compound; space group; functional; result
Y2NiAg; P21/m; r2SCAN; "field gradient Vzz (Ni) -2.57 ×10²¹ V/m²; field gradient's asymmetry (Ni) 0.62; quadrupole coupling size (Ni) 10.1 MHz; highest NQR line (Ni) 5.35 MHz; field gradient Vzz (Ag) -8.27 ×10²¹ V/m²; field gradient's asymmetry (Ag) 0.40"
MnSbTe2I; C2/m; HSE06; calculated band gap 1.61 eV
Zr5Mo; P4/mmm; r2SCAN; "nearest neighbours (Zr–Mo) 2.85 Å; nearest neighbours (Zr–Zr) 3.17 Å"
Zn3Ag2F8; #12; r2SCAN shifted to the HSE06 gap; "refractive index at long wavelengths 1.56; electronic permittivity 2.45; refractive index at 589 nm 1.58; birefringence at long wavelengths 0.028; birefringence at 589 nm 0.030; Abbe number 50"